Calculated properties

With PET-OMAD-S (machine-learned potential), we obtain for TiZr2N3 (space group P-3m1) a formation energy of -1.93 eV/atom. Calculations on FeCoB (space group Ima2) (+1.5% biaxial strain in the (001) plane) with LDA yield a spin polarisation near the Fermi level of -31.07 %, a largest spin moment on one atom of 1.773 μB, an energy relative to the unstrained cell of 5.333 meV/atom and a mean in-plane stress, positive in tension of 6.827 GPa. With HSE06+D3(BJ), we obtain for a 2D sheet of ordered In0.5Ga0.5Se (+1.6% uniaxial strain in its plane, at right angles to a shortest lattice vector, other dimensions held) a theoretical smallest direct gap of 2.148 eV. Calculations on HfZrO4 (space group Cmmm) with MACE-MPA-0 (machine-learned potential) yield an energy relative to the P-4m2 structure of -8.48 meV/atom.